Computed values

CsScTl2Cl6 (space group R3, No. 146), neutral point defect Va_{Cl} (site 2 of 2), cell size N_atoms = 30 by HISS → total spin magnetic moment of the cell 1 Bohr magnetons
CaNi4Sn2 (space group I4/mcm, No. 140), (101) face, 13.6 Å slab by HSE06 → E_vac − EF 3.90 eV